Simulation summary

Compound & Space group & Functional & ΔE$_{mix}$ vs. I4/mmm Ni$_{3}$Sn and I4/mmm Ni$_{3}$Fe [meV atom⁻¹] & Isotropic Poisson ratio (VRH) & Longitudinal sound velocity v$_{l}$ (polycrystalline) [km/s] & Polycrystalline transverse sound velocity [km/s] & Debye temperature from elastic constants [K] \\
\hline
Ni$_{9}$FeSn$_{2}$ & Immm, #71 & PBEsol & 25.50 & 0.336 & 5.518 & 2.742 & 401.9 \\